Computed values

| Compound | Case | Method | Remark | Bond length of the newly formed Hf–F bond in the product state [angstrom] |
|---|---|---|---|---|
| adsorbate-free m-HfO$_{2}$(001) | etch step *HfF3 + HF(g) → *HfF3-F + H (on 1 OH) (HF splitting its H-F bond; once the site has reacted with 3 HF), in-plane supercell area: 1.06 nm2 | r²SCAN+rVV10 | the surface is metastable, as it has a lower form | 2.12 |